compound & system & functional & remark & Hf 4f7/2 binding energy shift relative to the substrate peak [eV] \\
\hline
amorphous HfO2 with 6.7 F per nm² & surface Hf atom (bonded to 3 O and 3 F, and to O of the adsorbate; 2.6 Å below the adsorbate-free surface's top heavy atom) beside intact adsorbed HCOOH, coverage 0.84 per nm² & PBEsol ΔSCF on r²SCAN+rVV10 geometries & its lab check passed, but had no case like this; one small patch, and a learned potential made the glass; the surface is metastable, as it has a lower form; at best metastable, as a reacted form is lower; a bond of the surface opens; less sure for a transition metal in a compound & 0.61 \\